Compound	Symmetry	Method	Result
Cu2MoO5	C2/m	DFT-HSE06	volume 14 Å³/atom
SrIrP	P213	r²SCAN+rVV10	formation energy -1.1 eV/atom